Relaxed structures from a DFT study of Re on In's site in InAlP2 (P-4m2)

They can include metastable forms and reference structures, such as a clean host or a free molecule. Learned potentials proposed many of the starting structures, and made any amorphous part.

A periodic cell (Al12In11P24Re, charge +4), relaxed in r2SCAN with forces of up to 0.18 eV/Å left:
48
Lattice="-4.0164 -8.0328 -5.6938 4.0164 -8.0328 5.6938 -8.0328 4.0164 5.6938" pbc="T T T"
Al -6.112 -6.073 -2.835
P -2.027 -12.018 -1.553
P -6.024 -8.054 -1.552
P -2.07 -4.078 -1.582
P -6.054 -4.034 -1.598
P -2.025 -8.055 -1.54
In -4.029 -12.013 -0.002
In -4.029 -8.03 0.017
In -4.066 -4.055 -0.005
Re -0.022 -0.007 0.012
In -7.971 -4.026 0.059
P -0.024 -14.246 1.397
P 0.008 -1.848 1.377
P -8.01 -6.052 1.541
P -8.026 -1.985 1.528
P -4.034 -2.037 1.539
P -4.024 -10.054 1.606
P 0.017 -10.037 1.581
P -4.002 -6.035 1.574
P 0.024 -6.023 1.573
Al -6.041 -9.939 2.831
Al -9.973 -5.996 2.839
Al -6.004 -5.996 2.846
Al -1.985 -5.998 2.84
Al -9.993 -2.07 2.833
Al -6.037 -2.033 2.839
Al -2.063 -1.983 2.837
Al -1.997 -10.033 2.851
P -1.952 -8.015 4.114
P -6.018 -4.01 4.14
P -1.968 -3.987 4.102
P -6.019 -0.022 4.14
P -5.98 -8.002 4.164
P -6.267 -12.034 4.328
P 2.201 -8.046 4.289
In -8.012 -7.948 5.626
In -3.992 -3.991 5.646
In -8.06 -0.088 5.607
In -3.95 -8.011 5.688
In -8.012 -4.015 5.687
In -4.02 -0.012 5.691
In -0.059 -8.034 5.767
P -4.011 -5.99 7.223
P -3.994 -2.023 7.249
P -0.053 -5.976 7.263
Al -5.992 -6.109 8.515
Al -2.062 -6.1 8.526
Al -5.985 -1.933 8.517

A periodic cell (Al12In11P24Re, charge +2, atomic moments summing to 1.6 μB), relaxed in r2SCAN with forces of up to 0.16 eV/Å left:
48
Lattice="-4.0164 -8.0328 -5.6938 4.0164 -8.0328 5.6938 -8.0328 4.0164 5.6938" pbc="T T T"
Al -6.083 -6.067 -2.851
P -2.029 -12.014 -1.564
P -6.022 -8.046 -1.556
P -2.056 -4.063 -1.581
P -6.047 -4.043 -1.588
P -2.023 -8.046 -1.537
In -4.028 -12.022 0.003
In -4.032 -8.044 0.028
In -8.011 -4.029 0.033
In -4.051 -4.043 -0.003
Re -0.012 -0.001 0.005
P -0.022 -14.2 1.406
P -0.004 -1.872 1.398
P -8.013 -6.041 1.544
P -8.025 -2.004 1.534
P -4.032 -2.029 1.533
P -4.031 -10.055 1.594
P 0.01 -10.04 1.583
P -4.001 -6.029 1.555
P 0.029 -6.021 1.572
Al -10.001 -5.988 2.827
Al -6.001 -6.013 2.843
Al -1.992 -6.008 2.84
Al -10.013 -2.063 2.825
Al -6.028 -2.027 2.842
Al -2.049 -1.982 2.827
Al -6.05 -9.991 2.862
Al -2.01 -10.042 2.858
P -1.96 -8.02 4.125
P -6.018 -4.018 4.137
P -1.979 -3.99 4.105
P -6.016 -0.019 4.132
P -5.989 -8.01 4.151
P -6.205 -12.044 4.281
P 2.165 -8.032 4.272
In -8.016 -7.985 5.64
In -8.044 -0.049 5.626
In -3.97 -8.025 5.69
In -8.015 -4.018 5.688
In -3.997 -3.997 5.66
In -4.015 -0.006 5.689
In -0.025 -8.023 5.757
P -4.014 -6.006 7.227
P -3.998 -2.01 7.242
P -0.045 -5.986 7.263
Al -5.99 -6.075 8.533
Al -5.978 -1.957 8.536
Al -2.061 -6.06 8.552

A periodic cell (Al12In11P24Re), relaxed in r2SCAN with forces of up to 0.16 eV/Å left:
48
Lattice="-4.0164 -8.0328 -5.6938 4.0164 -8.0328 5.6938 -8.0328 4.0164 5.6938" pbc="T T T"
Al -6.035 -6.038 -2.879
P -2.019 -12.002 -1.579
P -6.029 -8.027 -1.563
P -2.014 -8.025 -1.555
P -6.035 -4.024 -1.584
P -2.032 -4.03 -1.583
Re -0.009 -16.048 -0.003
In -4.012 -12.028 -0.005
In -8.038 -8.017 -0.01
In -4.026 -8.031 0.006
In -8.053 -4.011 -0.015
In -4.029 -4.008 -0.015
P -0.023 -14.195 1.409
P -0.013 -1.838 1.401
P -8.02 -6.012 1.542
P -4.006 -6.011 1.544
P -8.032 -2.001 1.538
P -4.032 -2.001 1.539
P -4.03 -10.04 1.576
P 0.01 -10.026 1.567
P 0.027 -6.005 1.563
Al -2.006 -10.028 2.847
Al -10.049 -5.982 2.798
Al -6.013 -6.009 2.84
Al -1.993 -6.006 2.839
Al -10.056 -2.026 2.804
Al -6.032 -2.002 2.84
Al -2.012 -1.972 2.805
Al -6.048 -10.027 2.879
P -6.01 -8.006 4.139
P -1.986 -8.013 4.133
P -6.019 -4.005 4.136
P -1.988 -3.983 4.109
P -6.027 0.003 4.127
P -6.191 -12.034 4.265
P 2.159 -8.009 4.262
In -8.03 -8.025 5.681
In -3.999 -8.018 5.693
In 0.018 -8.009 5.707
In -8.028 -4.001 5.691
In -4 -3.991 5.677
In -8.04 0.025 5.675
P -4.019 -6.004 7.236
P -4.004 -1.987 7.24
P -0.034 -5.992 7.258
Al -6.004 -6.008 8.559
Al -2.046 -6.005 8.567
Al -5.991 -1.986 8.56

A periodic cell (Al12In11P24Re, charge -2), relaxed in r2SCAN:
48
Lattice="-4.0164 -8.0328 -5.6938 4.0164 -8.0328 5.6938 -8.0328 4.0164 5.6938" pbc="T T T"
Al -5.97 -6.054 -2.854
Al -2.041 -10.013 -2.841
Al -2.033 -6.039 -2.837
P -1.993 -12.066 -1.583
P -6.015 -4.03 -1.554
P -1.987 -3.996 -1.565
P -6.029 -8.033 -1.517
P -2.006 -8.029 -1.507
In -8.134 -4.01 -0.078
In -3.979 -12.077 -0.002
In -0.012 -12.146 0.049
In -4.02 -8.052 0.037
In 0.011 -8.033 0.027
In -3.995 -3.997 -0.005
In -0.002 -3.906 0.059
P 0.019 -14.274 1.496
P -8.064 -5.998 1.543
P -8.058 -2.023 1.542
P 0.015 -1.768 1.494
P -4.013 -10.076 1.579
P 0.01 -10.054 1.555
P -4.017 -6.017 1.563
P 0.014 -6.011 1.556
P -4.002 -1.993 1.567
Al -6.071 -10.091 2.847
Al -6.055 -6.033 2.831
Al -1.994 -6.038 2.847
Al -6.042 -1.994 2.821
Al -1.962 -1.969 2.834
Al -1.989 -10.053 2.85
P -6.059 -8.052 4.113
P -1.993 -8.043 4.148
P -6.038 -4.015 4.115
P -1.971 -4.014 4.114
P -6.059 0.017 4.116
P -6.264 -12.058 4.194
P 2.217 -8.037 4.198
In -4.006 -4.014 5.644
In -4.039 -8.055 5.665
In 0.098 -8.029 5.654
Re 4.001 -8.023 5.702
In -4.056 0.026 5.681
P -4.018 -6.026 7.189
P -4.024 -2.007 7.195
P 0.021 -6.037 7.267
Al -5.985 -5.987 8.542
Al -2.035 -5.989 8.525
Al -5.993 -2.054 8.546

A periodic cell (Al12In11P24Re, charge -2, atomic moments summing to 1 μB), relaxed in r2SCAN:
48
Lattice="-4.0164 -8.0328 -5.6938 4.0164 -8.0328 5.6938 -8.0328 4.0164 5.6938" pbc="T T T"
Al -2.052 -10.019 -2.879
Al -5.977 -6.049 -2.882
Al -2.042 -6.035 -2.878
P -2 -12.052 -1.581
P -6.001 -4.033 -1.568
P -1.995 -4.011 -1.57
P -6.031 -8.039 -1.542
P -1.996 -8.029 -1.545
In -8.083 -4.011 -0.061
In -0.009 -12.146 0.049
In -4.012 -8.045 0.001
In 0.004 -8.031 0.015
In -3.998 -4.001 -0.009
In -0.007 -3.91 0.053
P 0.01 -14.287 1.461
P 0.007 -10.053 1.549
P -8.047 -6.003 1.542
P -8.043 -2.019 1.544
P -0.013 -1.77 1.467
P -4.013 -10.058 1.557
P -4.017 -6.023 1.551
P 0.011 -6.008 1.554
P -4.019 -1.999 1.562
Al -1.996 -10.053 2.846
Al -6.043 -6.034 2.838
Al -2 -6.036 2.848
Al -6.039 -1.995 2.839
Al -1.976 -1.989 2.815
Al -6.041 -10.08 2.863
Al 2.017 -10.002 2.877
Al 2.023 -6.068 2.876
P -6.046 -8.043 4.129
P -2.011 -8.042 4.142
P -6.027 -4.017 4.128
P -1.992 -4.018 4.127
P -6.042 0.014 4.133
P -6.171 -12.04 4.217
P 2.152 -8.036 4.235
In -4.032 -8.04 5.687
In 0.064 -8.033 5.668
In -4.005 -4.017 5.68
In 0.026 -4.04 5.69
In -4.032 0.014 5.691
P -4.024 -6.025 7.233
P -4.019 -2.007 7.23
P 0.001 -6.036 7.26
Al -2.023 -5.983 8.556
Re -4.012 -4.017 11.362

A periodic cell (Al12In11P24Re, charge -4), relaxed in r2SCAN with forces of up to 0.14 eV/Å left:
48
Lattice="-4.0164 -8.0328 -5.6938 4.0164 -8.0328 5.6938 -8.0328 4.0164 5.6938" pbc="T T T"
Al -2.098 -10.029 -2.912
Al -2.099 -6.026 -2.913
Al -5.973 -5.978 -2.829
P -2.026 -12.088 -1.63
P -2.043 -8.032 -1.575
P -2.039 -3.984 -1.617
P -6.021 -8.016 -1.526
P -5.997 -3.986 -1.511
In -8.185 -3.998 -0.139
In -0.024 -12.21 0.003
In -3.972 -12.099 0.025
In -4.021 -8.055 0.041
In -0.042 -8.038 -0.011
In -3.992 -3.975 0.026
In -0.063 -3.847 0.026
P -0.057 -14.315 1.458
P -0.054 -10.093 1.454
P -8.077 -5.991 1.515
P -0.054 -5.979 1.463
P -8.089 -2.021 1.52
P -0.061 -1.72 1.455
P -4.007 -10.074 1.597
P -4.005 -6.025 1.578
P -4.028 -2.041 1.649
Al -6.068 -6.045 2.815
Al -6.092 -1.998 2.82
Al -6.088 -10.129 2.863
Al -1.965 -9.997 2.892
Al -1.976 -6.111 2.901
Al -1.968 -2.016 2.863
P 2.037 -8.049 3.869
P -6.043 -8.065 4.095
P -6.067 -4.024 4.114
P -6.095 0.031 4.106
P -1.783 -8.055 4.241
P -1.968 -4.051 4.152
P -6.403 -12.038 4.28
In -3.926 -8.073 5.573
Re 3.691 -8.023 5.628
In -4.058 0.04 5.639
In -4.025 -4.034 5.651
In 0.949 -8.008 6.168
P -4.036 -6.068 7.155
P -4.029 -1.99 7.156
P -0.02 -5.958 7.385
Al -6.06 -6.031 8.419
Al -6.055 -2.026 8.43
Al -2.097 -5.928 8.571

A periodic cell (Al12In11P24Re, charge -4, atomic moments summing to 1.1 μB), relaxed in r2SCAN with forces of up to 0.14 eV/Å left:
48
Lattice="-4.0164 -8.0328 -5.6938 4.0164 -8.0328 5.6938 -8.0328 4.0164 5.6938" pbc="T T T"
Al -2.112 -10.053 -2.923
Al -2.113 -6.007 -2.921
Al -6 -5.959 -2.829
P -2.021 -12.082 -1.619
P -6.026 -8.016 -1.55
P -2.046 -8.035 -1.605
P -2.051 -3.994 -1.596
P -6.044 -3.968 -1.512
In -8.198 -3.994 -0.105
In -0.014 -12.186 -0.006
In -4.025 -8.047 0.007
In -0.051 -8.049 -0.03
In -4.021 -3.972 0.018
In -0.063 -3.889 0.034
P -0.084 -14.232 1.47
P -0.056 -10.078 1.469
P -8.085 -6.004 1.511
P -0.057 -6.014 1.472
P -8.097 -2.003 1.518
P -0.082 -1.801 1.461
P -4.022 -10.056 1.566
P -4.014 -6.027 1.558
P -4.022 -2.028 1.628
Al -6.066 -6.04 2.804
Al -6.084 -1.996 2.809
Al -6.077 -10.107 2.86
Al -1.99 -9.982 2.879
Al -1.989 -6.116 2.892
Al -1.976 -2.041 2.866
P 2.137 -8.045 3.917
P -6.038 -8.05 4.094
P -6.062 -4.022 4.107
P -6.099 0.016 4.111
P -6.359 -12.043 4.245
P -1.793 -8.053 4.227
P -1.989 -4.066 4.16
In -3.92 -8.055 5.572
In -4.053 0.025 5.631
Re 3.804 -8.014 5.697
In 0.037 -4.063 5.709
In -4.033 -4.04 5.671
In 1.048 -8.008 6.184
P -4.049 -6.074 7.177
P -4.035 -1.985 7.168
P -0.022 -5.976 7.351
Al -6.08 -6.018 8.453
Al -6.069 -2.04 8.455
Al -2.092 -5.953 8.569

A periodic cell (Al12In11P24Re, charge -3, atomic moments summing to 0.6 μB), relaxed in r2SCAN:
48
Lattice="-4.0164 -8.0328 -5.6938 4.0164 -8.0328 5.6938 -8.0328 4.0164 5.6938" pbc="T T T"
P -3.987 -6.284 -4.205
Al -2.055 -10.021 -2.86
Al -5.949 -6.059 -2.871
Al -2.04 -6.034 -2.858
P -1.991 -12.078 -1.587
P -5.984 -4.036 -1.56
P -1.974 -3.993 -1.568
P -6.028 -8.041 -1.522
P -1.995 -8.03 -1.528
In -8.114 -4.006 -0.095
In -4.006 -8.056 0.018
In 0.005 -8.036 0.027
In -3.98 -4 -0.006
In -0.014 -12.181 0.066
In -0.004 -3.885 0.077
P 0.006 -10.062 1.543
P -8.062 -5.995 1.538
P -8.055 -2.028 1.543
P 0 -1.745 1.494
P -4.006 -10.077 1.565
P -4.02 -6.026 1.558
P 0.005 -6.013 1.553
P -4.006 -1.997 1.572
Al -1.988 -10.062 2.847
Al -6.059 -6.04 2.832
Al -6.043 -1.993 2.826
Al -1.958 -1.985 2.825
Al -6.057 -10.107 2.853
Al -2.001 -6.053 2.853
P -6.069 -8.06 4.112
P -6.035 -4.02 4.12
P -1.98 -4.032 4.125
P -6.055 0.018 4.125
P -6.226 -12.051 4.204
P -2.018 -8.055 4.151
P 2.178 -8.047 4.214
In -4.052 -8.052 5.674
In 0.092 -8.038 5.655
Re 4.003 -8.038 5.676
In 0.041 -4.058 5.691
In -4.005 -4.025 5.662
In -4.047 0.018 5.689
P -4.023 -6.03 7.213
P -4.028 -2.017 7.21
P 0.025 -6.048 7.27
Al -2.022 -5.976 8.542
Al -6.005 -5.978 8.558
Al -6.007 -2.078 8.562

A periodic cell (Al12In11P24Re, charge -3, atomic moments summing to 1.5 μB), relaxed in r2SCAN:
48
Lattice="-4.0164 -8.0328 -5.6938 4.0164 -8.0328 5.6938 -8.0328 4.0164 5.6938" pbc="T T T"
Al -2.061 -10.04 -2.893
Al -5.969 -6.026 -2.9
Al -2.063 -6.024 -2.894
P -1.994 -12.053 -1.574
P -6.023 -8.034 -1.563
P -2.001 -8.032 -1.569
P -6.007 -4.018 -1.565
P -1.987 -4.007 -1.568
In -8.113 -4.009 -0.082
In -4.008 -8.048 -0.014
In -0.007 -8.033 0.006
Re -12.034 -4.025 0.001
In -3.995 -3.994 -0.018
In -0.015 -12.134 0.064
In -0.006 -3.925 0.061
P -0.002 -14.245 1.452
P -8.046 -6.006 1.535
P -4.02 -6.022 1.542
P -8.047 -2.021 1.544
P -0.001 -1.825 1.462
P -4.019 -10.053 1.553
P 0.01 -10.032 1.556
P 0.004 -6.03 1.557
P -4.012 -1.992 1.555
Al -1.997 -10.043 2.842
Al -6.045 -6.036 2.836
Al -2.002 -6.042 2.846
Al -6.034 -1.994 2.832
Al -1.957 -1.998 2.797
Al -6.038 -10.094 2.89
Al 2.012 -9.979 2.905
Al 2.007 -6.08 2.9
P -6.05 -8.038 4.135
P -2.019 -8.04 4.149
P -6.021 -4.018 4.129
P -2.001 -4.021 4.128
P -6.04 0.005 4.136
P -6.207 -12.054 4.219
P 2.199 -8.026 4.243
In 0.096 -8.024 5.637
In -4.036 -8.031 5.698
In -4.002 -4.022 5.7
In 0.027 -4.041 5.687
In -4.02 0.003 5.686
P -4.022 -2.006 7.245
P -4.024 -6.027 7.256
P 0.003 -6.04 7.253
Al -2.013 -5.978 8.579

A periodic cell (Al12In11P24Re, charge -1, atomic moments summing to 0.5 μB), relaxed in r2SCAN:
48
Lattice="-4.0164 -8.0328 -5.6938 4.0164 -8.0328 5.6938 -8.0328 4.0164 5.6938" pbc="T T T"
Al -2.033 -10.005 -2.863
Al -6.001 -6.042 -2.863
Al -2.032 -6.038 -2.858
P -2.004 -12.037 -1.581
P -6.035 -4.023 -1.566
P -2.012 -4.009 -1.573
P -6.031 -8.028 -1.537
P -2.008 -8.025 -1.527
Re -0.011 -16.051 0.001
In -3.993 -12.054 -0.005
In -0.002 -12.106 0.021
In -4.024 -8.036 0.02
In 0.009 -8.023 0.012
In -8.109 -4.009 -0.048
In -4.017 -3.999 -0.011
In -0.006 -3.933 0.022
P -0.002 -14.238 1.464
P -8.047 -6.003 1.542
P -8.049 -2.01 1.539
P -0.001 -1.797 1.461
P -4.02 -10.055 1.571
P 0.011 -10.043 1.555
P -4.013 -6.01 1.554
P 0.019 -6 1.553
P -4.016 -1.994 1.552
Al -1.996 -10.04 2.845
Al -6.038 -6.021 2.834
Al -1.992 -6.02 2.841
Al -6.038 -1.995 2.828
Al -1.987 -1.97 2.825
Al -6.058 -10.06 2.855
P -6.034 -8.031 4.122
P -1.981 -8.028 4.137
P -6.029 -4.008 4.122
P -1.981 -3.999 4.114
P -6.046 0.013 4.12
P -6.23 -12.044 4.212
P 2.194 -8.023 4.212
In -4.015 -8.039 5.672
In 0.075 -8.019 5.673
In -4.005 -4.001 5.659
In -4.042 0.025 5.681
P -4.017 -6.018 7.204
P -4.016 -1.994 7.212
P -0.003 -6.016 7.26
Al -5.995 -5.996 8.543
Al -2.039 -5.995 8.539
Al -5.995 -2.02 8.546

A periodic cell (Al12In11P24Re, charge +1, atomic moments summing to 0.8 μB), relaxed in r2SCAN with forces of up to 0.14 eV/Å left:
48
Lattice="-4.0164 -8.0328 -5.6938 4.0164 -8.0328 5.6938 -8.0328 4.0164 5.6938" pbc="T T T"
Al -6.057 -6.057 -2.871
P -2.024 -12.013 -1.567
P -6.026 -8.042 -1.561
P -2.044 -4.055 -1.576
P -6.05 -4.041 -1.583
P -2.015 -8.043 -1.548
In -4.022 -12.028 0.002
In -4.028 -8.042 0.014
In -8.039 -4.033 0.015
In -4.044 -4.032 -0.006
Re -0.008 -0.002 0.002
P -0.015 -14.21 1.415
P -0.014 -1.86 1.412
P -8.017 -6.037 1.547
P -8.028 -2.012 1.536
P -4.031 -2.021 1.538
P -4.029 -10.049 1.584
P 0.013 -10.049 1.576
P -4.002 -6.027 1.553
P 0.027 -6.016 1.568
Al -10.027 -5.995 2.812
Al -6.006 -6.019 2.845
Al -1.992 -6.012 2.844
Al -10.036 -2.05 2.815
Al -6.03 -2.023 2.842
Al -2.028 -1.986 2.818
Al -6.046 -10.019 2.873
Al -2.007 -10.045 2.852
P -5.997 -8.016 4.148
P -1.962 -8.026 4.129
P -6.019 -4.019 4.14
P -1.988 -3.993 4.115
P -6.019 -0.016 4.132
P -6.202 -12.041 4.26
P 2.172 -8.034 4.258
In -8.04 -0.017 5.647
In -8.022 -8.014 5.657
In -3.978 -8.031 5.692
In 0.006 -8.02 5.738
In -8.023 -4.019 5.691
In -4.001 -4.002 5.678
In -4.016 -0.004 5.689
P -4.011 -6.017 7.235
P -4.003 -2.004 7.246
P -0.039 -5.994 7.26
Al -5.993 -6.051 8.55
Al -2.049 -6.038 8.566
Al -5.987 -1.978 8.555

A periodic cell (Al12In11P24Re, charge +1, atomic moments summing to 2.3 μB), relaxed in r2SCAN with forces of up to 0.11 eV/Å left:
48
Lattice="-4.0164 -8.0328 -5.6938 4.0164 -8.0328 5.6938 -8.0328 4.0164 5.6938" pbc="T T T"
Al -6.054 -6.055 -2.827
P -2.008 -12.044 -1.561
P -6.065 -4.032 -1.557
P -2.044 -4.026 -1.561
P -6.03 -8.037 -1.528
P -2.013 -8.037 -1.509
In -4.006 -12.041 0.004
In -4.029 -8.043 0.039
In -8.099 -4.021 0.003
In -4.05 -4.028 0.008
Re -0.02 0.007 0.014
P 0.002 -14.22 1.503
P -8.04 -6.024 1.548
P -8.044 -2.006 1.536
P -4.017 -2.009 1.546
P 0.008 -1.839 1.489
P -4.022 -10.062 1.587
P 0.008 -10.066 1.559
P -4.007 -6.027 1.567
P 0.022 -6 1.555
Al -6.059 -10.025 2.834
Al -6.024 -6.019 2.839
Al -1.988 -6.015 2.843
Al -6.036 -2.013 2.832
Al -2 -10.053 2.854
Al -10.016 -5.992 2.866
Al -10.019 -2.041 2.869
Al -2.026 -1.977 2.853
P -6.006 -8.034 4.129
P -1.943 -8.032 4.126
P -6.027 -4.014 4.125
P -1.972 -4 4.116
P -6.039 0 4.121
P -6.237 -12.055 4.196
P 2.195 -8.039 4.177
In -4.003 -4.004 5.647
In -8.011 -8.067 5.672
In -3.977 -8.044 5.664
In 0.059 -8.028 5.71
In -8.01 -4.017 5.704
In -8.044 0.036 5.667
In -4.041 0.014 5.683
P -4.016 -6.022 7.19
P -4.01 -2.005 7.208
P -0.011 -6.01 7.257
Al -5.991 -6.058 8.51
Al -2.053 -6.044 8.514
Al -5.984 -1.982 8.516

A periodic cell (Al12In11P24Re, charge +3, atomic moments summing to 0.8 μB), relaxed in r2SCAN with forces of up to 0.17 eV/Å left:
48
Lattice="-4.0164 -8.0328 -5.6938 4.0164 -8.0328 5.6938 -8.0328 4.0164 5.6938" pbc="T T T"
Al -6.109 -6.066 -2.841
P -2.032 -12.012 -1.552
P -6.017 -8.055 -1.56
P -2.068 -4.074 -1.58
P -6.059 -4.038 -1.591
P -2.023 -8.05 -1.546
In -4.035 -12.013 0.009
In -4.027 -8.041 0.026
In -4.065 -4.05 0.004
Re -0.015 -0.004 0.009
In -7.993 -4.026 0.055
P -0.027 -14.242 1.414
P 0 -1.849 1.4
P -8.008 -6.047 1.542
P -8.027 -1.991 1.533
P -4.033 -2.032 1.529
P -4.029 -10.048 1.595
P 0.012 -10.041 1.582
P -4.002 -6.034 1.557
P 0.024 -6.02 1.575
Al -9.982 -5.993 2.83
Al -5.998 -6.005 2.844
Al -1.994 -6.001 2.839
Al -10.002 -2.066 2.829
Al -6.031 -2.025 2.841
Al -2.062 -1.989 2.829
Al -6.039 -9.968 2.856
Al -2.011 -10.042 2.852
P -1.946 -8.02 4.111
P -6.017 -4.012 4.135
P -1.976 -3.99 4.106
P -6.017 -0.021 4.14
P -5.977 -8.003 4.159
P -6.253 -12.035 4.274
P 2.206 -8.042 4.263
In -8.009 -7.957 5.623
In -8.054 -0.075 5.61
In -3.95 -8.018 5.689
In -8.012 -4.016 5.684
In -3.995 -3.998 5.657
In -4.014 -0.009 5.69
In -0.046 -8.022 5.772
P -4.011 -6 7.233
P -0.05 -5.981 7.259
P -3.992 -2.02 7.252
Al -5.992 -6.1 8.524
Al -2.057 -6.076 8.549
Al -5.982 -1.936 8.528

A periodic cell (Al24In23P48Re, charge +2, atomic moments summing to 1.6 μB), relaxed in r2SCAN:
96
Lattice="0 8.0328 11.3876 8.0328 -12.0491 0 8.0328 12.0491 0" pbc="T T T"
In 4.029 -4.031 -0.001
In 4.027 0.003 0.04
In 8.028 0.009 0.011
In 12.029 0.002 0.044
Re 16.053 -0.001 0.009
In 4.027 4.03 0.004
In 8.03 4.042 0.002
In 12.036 4.032 0.004
P 8.029 -10.218 1.428
P 8.027 10.212 1.418
P 8.03 -6.064 1.542
P 4.023 -2.018 1.542
P 8.028 -2.023 1.535
P 12.033 -2.021 1.545
P 4.024 2.019 1.55
P 8.031 2.032 1.557
P 12.036 2.022 1.55
P 4.011 6.025 1.556
P 12.044 6.026 1.558
P 8.026 6.072 1.555
Al 6.021 -6.038 2.837
Al 10.035 -6.038 2.839
Al 6.033 -2.009 2.844
Al 10.02 -2.012 2.846
Al 2.044 1.964 2.849
Al 14.014 1.963 2.849
Al 6.014 6.046 2.848
Al 10.037 6.045 2.848
Al 5.981 10.077 2.839
Al 10.074 10.082 2.838
Al 6.027 2.02 2.863
Al 10.03 2.017 2.864
P 6.021 -4.025 4.125
P 10.04 -4.027 4.129
P 6.019 -0.003 4.14
P 10.039 -0.007 4.141
P 1.984 3.99 4.115
P 6.018 4.042 4.146
P 10.041 4.038 4.147
P 14.073 3.991 4.113
P 6.04 8.066 4.123
P 10.018 8.071 4.118
P 2.008 -0.008 4.171
P 14.048 -0.011 4.169
In 8.028 -4.013 5.668
In 4.041 -0.004 5.721
In 8.028 0.015 5.684
In 12.016 -0.002 5.72
In 3.997 4.013 5.688
In 8.029 4.022 5.697
In 12.061 4.011 5.687
In 4.012 8.045 5.678
In 8.03 8.041 5.697
In 12.047 8.049 5.67
In 8.026 12.048 5.719
In 8.028 16.048 5.684
P 8.028 -6.018 7.222
P 8.031 -2.015 7.229
P 4.007 2.015 7.25
P 8.027 2.008 7.24
P 8.026 6.033 7.242
P 12.071 6.05 7.248
P 8.029 14.065 7.248
P 12.049 2.015 7.25
P 3.981 6.044 7.256
P 3.99 10.019 7.277
P 8.029 10.035 7.255
P 12.068 10.014 7.276
Al 6.06 -1.969 8.543
Al 10 -1.974 8.546
Al 6.022 2.018 8.532
Al 10.032 2.02 8.53
Al 1.964 5.989 8.541
Al 6.011 6.021 8.534
Al 10.04 6.022 8.532
Al 14.088 5.994 8.534
Al 6.016 10.048 8.549
Al 10.04 10.047 8.55
Al 10.034 14.048 8.54
Al 6.021 14.05 8.538
P 6.011 0.008 9.84
P 10.055 0.008 9.837
P 2.019 4.011 9.838
P 6.019 4.017 9.828
P 10.04 4.019 9.827
P 14.037 4.017 9.834
P 5.996 8.032 9.829
P 10.063 8.031 9.83
P 6.023 12.053 9.839
P 10.039 12.051 9.842
P 1.816 8.03 9.977
P 14.236 8.038 9.967
In 8.035 0.001 11.341
In 8.028 16.062 11.336
In 8.03 3.999 11.374
In 12.029 4.003 11.386

A periodic cell (Al24In23P48Re), relaxed in r2SCAN:
96
Lattice="0 8.0328 11.3876 8.0328 -12.0491 0 8.0328 12.0491 0" pbc="T T T"
In 8.04 -8.076 0
In 12.048 -4.016 -0.001
In 8.03 0.005 0.005
In 12.079 0.001 0.002
In 4.015 4.016 0.002
In 8.032 4.035 0.002
In 12.052 4.019 0.002
Re 8.027 12.047 0.007
P 8.03 -10.216 1.421
P 8.031 10.21 1.418
P 8.032 -6.049 1.541
P 4.02 -2.008 1.547
P 8.033 -2.016 1.544
P 12.045 -2.01 1.548
P 12.046 2.009 1.549
P 8.027 6.055 1.548
P 4.019 2.007 1.55
P 8.033 2.022 1.556
P 4.013 6.025 1.552
P 12.048 6.026 1.553
Al 6.026 -6.033 2.842
Al 10.034 -6.034 2.843
Al 6.024 -2.008 2.843
Al 10.038 -2.01 2.844
Al 1.997 1.97 2.817
Al 14.066 1.971 2.819
Al 6.02 6.038 2.847
Al 10.036 6.039 2.846
Al 6.032 10.071 2.816
Al 10.03 10.075 2.811
Al 6.019 2.015 2.853
Al 10.043 2.014 2.853
P 6.024 -4.021 4.135
P 10.04 -4.022 4.138
P 6.023 -0.001 4.143
P 10.04 -0.003 4.143
P 1.989 3.992 4.117
P 6.019 4.032 4.149
P 10.045 4.03 4.147
P 14.075 3.994 4.117
P 6.035 8.057 4.123
P 10.028 8.064 4.118
P 2.015 -0.007 4.158
P 14.049 -0.007 4.156
In 8.031 -4.017 5.692
In 4.028 -0.01 5.714
In 8.032 0 5.695
In 12.037 -0.007 5.708
In 3.993 4.022 5.693
In 8.033 4.023 5.697
In 12.068 4.018 5.689
In 4.02 8.043 5.686
In 8.033 8.039 5.688
In 12.043 8.045 5.681
In 8.031 12.048 5.697
In 8.031 16.062 5.69
P 8.03 -6.026 7.235
P 8.033 -2.011 7.24
P 4.014 2.013 7.246
P 8.03 2.011 7.243
P 12.05 2.012 7.245
P 8.029 6.034 7.244
P 12.07 6.041 7.249
P 8.032 10.037 7.248
P 8.031 14.059 7.245
P 3.987 6.043 7.258
P 3.994 10.028 7.27
P 12.071 10.021 7.272
Al 6.022 2.009 8.542
Al 10.038 2.01 8.539
Al 6.013 6.03 8.538
Al 10.045 6.029 8.536
Al 6.018 10.041 8.545
Al 10.044 10.039 8.546
Al 6.023 14.06 8.543
Al 10.038 14.056 8.543
Al 6.057 -2.019 8.577
Al 10.01 -2.021 8.576
Al 1.972 6.036 8.573
Al 14.083 6.039 8.566
P 6.026 0.003 9.839
P 10.045 0.003 9.834
P 2.009 4.013 9.834
P 6.022 4.019 9.831
P 10.043 4.02 9.83
P 14.054 4.019 9.833
P 6.005 8.035 9.836
P 10.056 8.032 9.837
P 10.043 12.048 9.838
P 6.024 12.051 9.837
P 1.832 8.03 9.973
P 14.227 8.033 9.971
In 4.015 4.017 11.386
In 8.033 4.004 11.381
In 3.979 8.033 11.386
In 8.033 16.11 11.383
